DFT results

Formula, System, Functional, Remark, Result
clean TiN(100), "reaction RuCpEt(CO)2 → Ru(C5H5)Et(CO)* + CO* (RuCpEt(CO)2 = dicarbonyl(cyclopentadienyl)(ethyl)ruthenium) at a full inhibitor layer of aniline (bound by aniline → C6H6N* + ½ H2; 4.5 per nm²), lateral cell area 1.78 nm², under 10 Pa of gas", transition-state theory on rev-vdW-DF2//r²SCAN+rVV10, "not checked against measurements; from a constrained structure, not a true saddle; with estimated vibrations", Arrhenius activation energy of the reaction from the adsorbed state (250 °C) 3.90 eV; log10 of the rate constant of the reaction from the adsorbed state in s⁻¹ (250 °C) -25.6; log10 of the reaction probability per collision (250 °C) -40.7
clean Ru(0001), "reaction [C4H7O]* + MoO2Cl2 → Cl* + [C4H7O]MoO2Cl* at a full inhibitor layer of butanal (bound by butanal → C4H7O* + ½ H2; 3.8 per nm²), cell footprint 1.57 nm²", optB88-vdW//r²SCAN+rVV10, "not checked against measurements; from a constrained structure, not a true saddle", transition-state energy (relative to the separated reactants) -1.82 eV
"OH-covered m-HfO2(-111) (terminal hydroxyls: 2.3 nm⁻², bridging hydroxyls: 2.3 nm⁻²)", "reaction O-H* + RuO4 → O-RuO3(OH)*, cell footprint 1.31 nm²", r²SCAN+rVV10, this method missed its lab check on barriers; a lower path may exist; the adsorbed and transition states count from slightly different forms of the surface; the reference surface relaxed to a lower form; the surface rearranged as it relaxed, activation barrier (from the adsorbed state) 1.22 eV
clean W(110), "reaction [C6H5O]* + Hf(NMe2)4 → NMe2* + [C6H5O]Hf(NMe2)3* (Hf(NMe2)4 = tetrakis(dimethylamido)hafnium) at a full inhibitor layer of phenol (bound by phenol → C6H5O* + ½ H2; 2.7 per nm²), lateral cell area 1.48 nm², under 10 Pa of gas", transition-state theory on optB88-vdW//r²SCAN+rVV10, "not checked against measurements; an unconfirmed saddle; the product can fall back, so it assumes a further step that takes 1 s; with estimated vibrations", "log10 of the net rate per site in s⁻¹, ignoring competing reactions (150 °C) -12.8; log10 of the net rate per site in s⁻¹, ignoring competing reactions (250 °C) -14.2; log10 of the net rate per site in s⁻¹, ignoring competing reactions (350 °C) -15.0"
clean Cu(111), "reaction Ru(chd)(CO)3 → Ru(CO)3* + chd* (Ru(chd)(CO)3 = tricarbonyl(1,3-cyclohexadiene)ruthenium) at a full inhibitor layer of acetylacetone (enol) (bound by Hacac → C5H7O2* + ½ H2; 2.7 per nm²), less one molecule per cell,, cell footprint 1.48 nm²", r²SCAN+rVV10, "not checked against measurements; the inhibitors move aside, over an unknown barrier", reaction energy (from the separated reactants to the adsorbed products) -1.15 eV
(101) surface of α-cristobalite SiO2 with 4.9 single Si-OH groups per nm², "reaction O-H* + HfCp(NMe2)3 → O-Hf(NMe2)3* + CpH (with further changes of bonds; HfCp(NMe2)3 = (cyclopentadienyl)tris(dimethylamido)hafnium), cell footprint 1.63 nm²", rev-vdW-DF2//r²SCAN+rVV10, not checked against measurements; other bonds change too, reaction energy (from the separated reactants to the separated products) -1.93 eV